First-principles data

Task: estimate the r2SCAN, against HSE06's band edges result for Ti-site Bi (Bi(Ti)) in Ruddlesden-Popper Sr2TiO4.
Answer: donor ionization energy 0.75 eV and depth ΔE of the deepest defect level from the closer of Ec and Ev 0.75 eV

Task: estimate the a hydrogen-like model (on r2SCAN's band mass) result for a Na interstitial defect (Na(i)) in zinc-blende CdTe (remark: a hydrogen-like estimate).
Answer: donor ionization energy 0.01 eV and depth ΔE of the deepest defect level from the closer of Ec and Ev 0.01 eV

Task: estimate the a hydrogen-like model (on r2SCAN's band mass) result for a Li interstitial defect (Li(i)) in SnNbO4 (Cm) (remark: a hydrogen-like estimate).
Answer: donor ionization energy 0.01 eV and depth ΔE of the deepest defect level from the closer of Ec and Ev 0.01 eV

Task: estimate the r2SCAN+rVV10, against HSE06's band edges result for a H interstitial defect (H(i)) in Er2MgS4 (Fd-3m) (remark: 4f levels left out).
Answer: donor ionization energy 0.84 eV, defect acceptor level above the valence band edge 1.96 eV and depth ΔE of the deepest defect level from the closer of Ec and Ev 0.84 eV

Q: What does r2SCAN, against HSE06's band edges give for a Na interstitial defect (Na(i)) in ZrOSe (P213)?
A: The donor ionization energy is 0.04 eV and the depth ΔE of the deepest defect level from the closer of Ec and Ev is 0.04 eV.

Task: estimate the r2SCAN+rVV10, against HSE06's band edges result for a Co interstitial defect (Co(i)) in BaBi2O4 (C2/m).
Answer: donor ionization energy 0.98 eV, defect acceptor level above the valence band edge 3.40 eV and depth ΔE of the deepest defect level from the closer of Ec and Ev 1.07 eV

Task: estimate the a hydrogen-like model (on r2SCAN+rVV10's band mass) result for a Zn interstitial defect (Zn(i)) in AgHg2AlSe4 (I-42m) (remark: a hydrogen-like estimate).
Answer: donor ionization energy 0.00 eV and depth ΔE of the deepest defect level from the closer of Ec and Ev 0.02 eV

Task: estimate the r2SCAN+rVV10, against HSE06's band edges result for an Ag interstitial defect (Ag(i)) in BaSn2S3 (P21/m).
Answer: donor ionization energy 0.48 eV, defect acceptor level above the valence band edge 1.37 eV and depth ΔE of the deepest defect level from the closer of Ec and Ev 0.48 eV